Calculated properties

With r2SCAN, we obtain for Hf3ZrO8 (I-42m) a mean polar optical phonon energy of 62 meV and an average phonon energy of 45 meV.